Computed values

formula	space group	case	method	result	lab value
KP₃Zn₄	R3̄m	-	r2SCAN	crystallographic density D_x 4.10 g cm⁻³; energy relative to competing phases -8 meV/atom; atomisation energy per atom 2.52 eV/atom	-
ZrSiTe	I4/mmm	-	r2SCAN	crystallographic density D_x 5.76 g cm⁻³; energy relative to competing phases 62 meV/atom; atomisation energy per atom 5.04 eV/atom; electronic DOS g(E_F) 0.11 per eV per atom	ZrSiTe (tetragonal, P4/nmm): density = 6.309 g/cm³ (X-ray density from lattice parameters)
P₂Th	P4/nmm	-	r2SCAN+rVV10	crystallographic density D_x 7.45 g cm⁻³; energy relative to competing phases 89 meV/atom; atomisation energy per atom 5.67 eV/atom; electronic DOS g(E_F) 0.33 per eV per atom	-
BrCa₂Sb	I4₁/amd	-	r2SCAN	crystallographic density D_x 3.71 g cm⁻³; energy relative to competing phases 4 meV/atom	-
B₂Ir₃Y	P6/mmm	-	PBEsol	crystallographic density D_x 14.42 g cm⁻³; electronic DOS g(E_F) 0.29 per eV per atom	-
Ni₃P₄Ru₃Sc	P6̄m2	-	r2SCAN	crystallographic density D_x 7.61 g cm⁻³; atomisation energy per atom 5.32 eV/atom; electronic DOS g(E_F) 0.36 per eV per atom	-
BiCa₅Pt₂	I4/mcm	-	r2SCAN	crystallographic density D_x 5.89 g cm⁻³; energy relative to competing phases 6 meV/atom; atomisation energy per atom 3.93 eV/atom; electronic DOS g(E_F) 0.63 per eV per atom	-
LiNb₃O₄	P4̄m2	spin-restricted	r2SCAN	crystallographic density D_x 6.99 g cm⁻³; atomisation energy per atom 5.84 eV/atom; electronic DOS g(E_F) 0.628 per eV per atom	-
AcB₄Ru₄	P4₂/n	-	r2SCAN	crystallographic density D_x 9.58 g cm⁻³; energy relative to competing phases 24 meV/atom; atomisation energy per atom 6.41 eV/atom; electronic DOS g(E_F) 0.65 per eV per atom	-
NbMoO4Cl3	P1	-	r2SCAN+D4	crystallographic density D_x 3.27 g cm⁻³; energy relative to competing phases 46 meV/atom	-
nisbite (NiSb₂)	-	-	r2SCAN+rVV10	crystallographic density D_x 8.02 g cm⁻³; energy relative to competing phases -26 meV/atom; atomisation energy per atom 3.71 eV/atom; electronic DOS g(E_F) 0.44 per eV per atom	density = 8 g/cm³ (nisbite, calculated from X-ray cell)
Ca2P2Se6	P21/c	-	r2SCAN+rVV10	crystallographic density D_x 4.02 g cm⁻³; atomisation energy per atom 3.80 eV/atom	-
Ba₂InRh₃	R3̄m	-	r2SCAN	crystallographic density D_x 8.78 g cm⁻³; atomisation energy per atom 4.13 eV/atom; electronic DOS g(E_F) 0.389 per eV per atom	-
La₂Ru	Fm3̄m	-	PBE	crystallographic density D_x 7.17 g cm⁻³; atomisation energy per atom 5.25 eV/atom; electronic DOS g(E_F) 0.73 per eV per atom	-
Ra3W2O9	P63/mmc	-	r2SCAN	crystallographic density D_x 8.96 g cm⁻³; energy relative to competing phases -16 meV/atom; atomisation energy per atom 6.14 eV/atom	-
CAN-SiO₂ with 12 bridging CH₂ groups	-	-	r2SCAN-D4	mass per unit volume 1.64 g cm⁻³	-